First-principles data

At the RPBE on rescaled PBEsol geometries level, (0001) cleavage with Cd replacing Co atoms at the fracture plane in Co (cobalt) in P63/mmc, #194 (4.78 Cd per nm² or 1 per 4 primitive cells of the plane, neutral cell, cut between atomic planes 1.98 Å apart) (remark: the same calculation in PBEsol missed its lab check) shows a change in relaxed cleavage energy per cadmium atom (energy of segregation from the crystal to the cleaved surface, negative means embrittlement) of -2.08 eV and a relative shift of the relaxed separation work from the pure-crystal value of -40.0 %.